Simulation summary

HfMo2 (space group Fd-3m); DFT (r2SCAN); rms Fermi velocity 6.14 10⁵ m/s; plasma energy along the a direction 5.13 eV; ħω_p,b 5.13 eV; plasma frequency along the c axis 5.13 eV
TiSnO4 (space group I41md); r2SCAN+rVV10; modulus of elasticity in shear 102 GPa; Young's modulus (Y) 267 GPa